First-principles data

Compound & Symmetry & Functional & Remark & Formation energy [eV per atom] \\
\hline
ScTiCu4GeAl & P4/mmm & r2SCAN & - & -0.32 \\
Pb2Hg4STe5 & P3m1 & AM05 & doubtful: it includes the strain energy of another functional's geometry & -0.13 \\
Cu₂TlAlSe₃S & P1 & SevenNet-l3i5 (machine-learned potential) & - & -0.46 \\
PdCu₃ & Pmm2 & r2SCAN & - & -0.06 \\
TiCu₂Ga & Fm3̄m & TM & - & -0.29 \\
RbTlInNbTe₄ & I222 & PBEsol & - & -0.39 \\
Rh₃As₂ & P3̄m1 & r2SCAN & - & -0.35 \\
MgSc₂O₄ & R3m & SCAN+rVV10 & - & -3.66 \\
LiTiPdGa & F-43m & HSE06 & doubtful: it includes the strain energy of another functional's geometry & -0.66 \\
Ca₂Co₂Ge₂C & C2/m & PBEsol & - & -0.46 \\
D019 Ti₃In & P6₃/mmc & r2SCAN & - & -0.19 \\
antiperovskite La₃AlC & - & r²SCAN-L & - & -0.32 \\
Sr3Sc2O5Te & P4/mmm & PBEsol & - & -3.03 \\
ScInTe₃ & Cmc2₁ & SOGGA11 & doubtful: it includes the strain energy of another functional's geometry & -0.81 \\
WPt₃Cu₂ & P4/mmm & r2SCAN & - & -0.23 \\
GaAl₄P₅ & I4̄m2 & TPSS & doubtful: it includes the strain energy of another functional's geometry & -0.60 \\
OsRuAs4 & P2/m & PBEsol & - & -0.33 \\
Y₂ZnGa & P4/mmm & MS2 & - & -0.52 \\
GdSnO & P4/nmm & HSE06 & - & -2.21 \\
Mg₂ZnTe₃ & P3̄m1 & PBEsol & - & -0.57 \\
MgZnGeS₄ & I4̄ & vdW-DF-cx & - & -0.88 \\
GaAl2N2Sb & I-4m2 & PET-OMat-S (machine-learned potential) & - & -0.33 \\
CaHfSiO₅ & C2/c & SevenNet-0+D3(BJ) (machine-learned potential) & - & -3.34 \\
Pt₇Cu & Fm3̄m & WC & - & -0.07 \\